DFT results

Within DFT (PBEsol), neutral Al(In) (site 1 of 2) in ordered In0.6Al0.4Sb [Cm] (30-atom simulation cell) is found to have a calculated maximum bandgap in the neighbourhood of the Fermi energy of 0.383 eV and a calculated occupied-unoccupied gap of 0.383 eV.
Within HSE06 hybrid DFT, Au(Si) (site 2 of 2) in pseudowollastonite-type strontium metasilicate (1-in-6 replacement) is found to have a calculated maximum bandgap in the neighbourhood of the Fermi energy of 2.747 eV, a calculated occupied-unoccupied gap of 1.922 eV, a total spin moment ms of the cell of 1 Bohr magnetons and a largest atomic spin magnetic moment of 0.359 Bohr magnetons.
Cu(Mg) (site 3 of 4) in Mg7NiO8 [P4/mmm] (1-in-28 replacement) was studied in HSE06 hybrid DFT (remark: doubtful), where its calculated maximum bandgap in the neighbourhood of the Fermi energy equals 2.551 eV, its calculated occupied-unoccupied gap equals 2.551 eV, its total spin moment ms of the cell equals 7 Bohr magnetons and its largest atomic spin magnetic moment equals 1.730 Bohr magnetons.
Within DFT (PBEsol), Na(K) in RbKHgTe [F-43m] (1-in-8 replacement) is found to have a calculated maximum bandgap in the neighbourhood of the Fermi energy of 1.634 eV and a calculated occupied-unoccupied gap of 1.634 eV.
Within HSE06 hybrid DFT, Sr(Ba) (4-fold site) in palmierite-type Ba3Nb2O8 (1-in-6 replacement) is found to have a calculated maximum bandgap in the neighbourhood of the Fermi energy of 6.075 eV and a calculated occupied-unoccupied gap of 6.075 eV.
In3Ga2AlAs6 [Pmm2] was studied in SCAN+rVV10, where its calculated maximum bandgap in the neighbourhood of the Fermi energy equals 0.357 eV and its calculated occupied-unoccupied gap equals 0.357 eV.
Within DFT (PBEsol), N(O) (site 6 of 6) in CaLaFeSnO6 [Pc] (1-in-24 replacement) (remark: not the ground state) is found to have a calculated maximum bandgap in the neighbourhood of the Fermi energy of 0.284 eV and a calculated occupied-unoccupied gap of 0.284 eV.
Within r2SCAN meta-GGA, neutral V(Ac) in LiAcSbH [P3m1] (32-atom simulation cell) is found to have a calculated maximum bandgap in the neighbourhood of the Fermi energy of 1.490 eV and a calculated occupied-unoccupied gap of 0.000 eV.
Within DFT (PBEsol), neutral K(i) in KNaTeBr6 [P312] (27-atom simulation cell) is found to have a calculated maximum bandgap in the neighbourhood of the Fermi energy of 2.274 eV and a calculated occupied-unoccupied gap of 0.000 eV.
Within rMGGAC, cubic perovskite barium stannate (remark: doubtful: the run may have ended in a false, metastable or unconverged electronic or spin state) is found to have a calculated maximum bandgap in the neighbourhood of the Fermi energy of 2.580 eV and a calculated occupied-unoccupied gap of 2.580 eV. Experimentally, it has a band gap of 3.1 eV (perovskite).
Si substituting for P in NiPSe3 [C2/m] (1 in 6) was studied in HSE06 hybrid DFT (remark: not the ground state), where its calculated maximum bandgap in the neighbourhood of the Fermi energy equals 1.285 eV, its calculated occupied-unoccupied gap equals 0.000 eV, its total spin moment ms of the cell equals 11 Bohr magnetons and its largest atomic spin magnetic moment equals 1.464 Bohr magnetons. As measured, undoped NiPSe3 (C2/m) has an optical gap of 1.2 eV.
A neutral Cd vacancy in MgCdSTe [Pmm2] (32-atom cell) was studied in HSE06 hybrid DFT, where its calculated maximum bandgap in the neighbourhood of the Fermi energy equals 1.578 eV and its calculated occupied-unoccupied gap equals 1.578 eV.
Within HSE06 hybrid DFT, Ca2NiN2 [I4/mmm] is found to have a calculated maximum bandgap in the neighbourhood of the Fermi energy of 2.463 eV, a calculated occupied-unoccupied gap of 2.463 eV and a largest atomic spin magnetic moment of 1.320 Bohr magnetons.
Within DFT-LDA, neutral V(Li) in a sheet of Li2TeI6 (63-atom simulation cell) is found to have a calculated maximum bandgap in the neighbourhood of the Fermi energy of 1.987 eV and a calculated occupied-unoccupied gap of 0.000 eV.
TiMnIrSn [F-43m] was studied in DD-r²SCANH, where its calculated maximum bandgap in the neighbourhood of the Fermi energy equals 0.774 eV and its calculated occupied-unoccupied gap equals 0.774 eV.
Neutral V(Ga) (next to 4 As) in In3Ga4P4As3 [R3m] (42-atom simulation cell) was studied in HSE06 hybrid DFT, where its calculated maximum bandgap in the neighbourhood of the Fermi energy equals 0.611 eV and its calculated occupied-unoccupied gap equals 0.000 eV.
Sn substituting for Pb in Rb2PbO3 [Pnma] (1 in 4) was studied in vdW-DF3-opt1, where its calculated maximum bandgap in the neighbourhood of the Fermi energy equals 1.466 eV and its calculated occupied-unoccupied gap equals 1.466 eV.
Within HSE06 hybrid DFT, neutral F(i) in NiRhF6 [R-3] (32-atom simulation cell) (remark: doubtful) is found to have a calculated maximum bandgap in the neighbourhood of the Fermi energy of 1.898 eV.
Within vdW-DF-C09, Zn substituting for Ga in BaGaBO3F2 [P63/m] (1 in 6) is found to have a calculated maximum bandgap in the neighbourhood of the Fermi energy of 4.978 eV and a calculated occupied-unoccupied gap of 0.000 eV.
Within MS1, Ti(In) in InGaAlSb3 [P2] (1-in-4 replacement) is found to have a calculated maximum bandgap in the neighbourhood of the Fermi energy of 0.579 eV and a calculated occupied-unoccupied gap of 0.579 eV.
Within PBE0, H(O) (next to 1 V) in cubic zirconium vanadate [Pa-3] (1-in-28 replacement) is found to have a calculated maximum bandgap in the neighbourhood of the Fermi energy of 2.831 eV, a calculated occupied-unoccupied gap of 2.831 eV, a total spin moment ms of the cell of 1 Bohr magnetons and a largest atomic spin magnetic moment of 0.924 Bohr magnetons. When undoped ZrV2O7 (Pa-3) is measured, the optical gap is 2.05 eV (ceramic, 298 K, UV-vis absorption).
Bi(As) (site 3 of 3) in Ga7P2As5 [I-4m2] (1-in-10 replacement) was studied in HISS, where its calculated maximum bandgap in the neighbourhood of the Fermi energy equals 1.661 eV and its calculated occupied-unoccupied gap equals 1.661 eV.
Neutral V(O) (site 3 of 4) in Ag2CuPO4 [P1] (32-atom simulation cell) was studied in HSE06 hybrid DFT, where its calculated maximum bandgap in the neighbourhood of the Fermi energy equals 2.143 eV and its calculated occupied-unoccupied gap equals 2.143 eV.
Within DFT (PBEsol), Al(Tl) in Na2TlFeO4 [P2/m] (1-in-4 replacement) is found to have a calculated maximum bandgap in the neighbourhood of the Fermi energy of 0.322 eV and a calculated occupied-unoccupied gap of 0.322 eV.
Ta(Al) in WAlO4 [C2/m] (25% Ta-doped) was studied in DFT-LDA, where its calculated maximum bandgap in the neighbourhood of the Fermi energy equals 0.739 eV and its calculated occupied-unoccupied gap equals 0.000 eV.
Gd(Mo) in α-molybdenum trioxide (25% Gd-doped) was studied in DSH, where its calculated maximum bandgap in the neighbourhood of the Fermi energy equals 3.034 eV, its calculated occupied-unoccupied gap equals 3.034 eV, its total spin moment ms of the cell equals 6 Bohr magnetons and its largest atomic spin magnetic moment equals 6.937 Bohr magnetons. As measured, undoped MoO3 (Pnma) has a band gap of 2.9 eV (crystalline).
Within HSE06 hybrid DFT, neutral V(P) (site 1 of 6) in GaB2P3 [Cm] (24-atom simulation cell) (remark: doubtful: the cell, or its vacuum, may be too small for this result) is found to have a calculated maximum bandgap in the neighbourhood of the Fermi energy of 0.632 eV and a calculated occupied-unoccupied gap of 0.632 eV.
Within HSE06 hybrid DFT, P(Te) in Cu4TiTe4 [I-42m] (1-in-16 replacement) (remark: doubtful: a missing or small moment may come from starting with too little spin, or none) is found to have a calculated maximum bandgap in the neighbourhood of the Fermi energy of 1.357 eV and a calculated occupied-unoccupied gap of 0.000 eV.
Vanadium replacing magnesium in karrooite (magnesium dititanate) (1-in-6 replacement) was studied in HISS (remark: doubtful: the moment doesn't fit the electron count, so bands are partly filled on this k-mesh), where its calculated maximum bandgap in the neighbourhood of the Fermi energy equals 3.733 eV, its calculated occupied-unoccupied gap equals 0.000 eV, its total spin moment ms of the cell equals 2 Bohr magnetons and its largest atomic spin magnetic moment equals 1.637 Bohr magnetons. Experiment gives undoped MgTi2O5 (Cmcm) a band gap of 3.6 eV (298 K).
Zn8S5SeTe2 [P3m1] was studied in HSE06 hybrid DFT, where its calculated maximum bandgap in the neighbourhood of the Fermi energy equals 1.254 eV and its calculated occupied-unoccupied gap equals 1.254 eV.
Li2AgBiCl6 [R3] was studied in HSE06 hybrid DFT, where its calculated maximum bandgap in the neighbourhood of the Fermi energy equals 4.335 eV and its calculated occupied-unoccupied gap equals 4.335 eV.
Sr3GeO [Imma] was studied in HSE06 hybrid DFT, where its calculated maximum bandgap in the neighbourhood of the Fermi energy equals 0.644 eV and its calculated occupied-unoccupied gap equals 0.644 eV.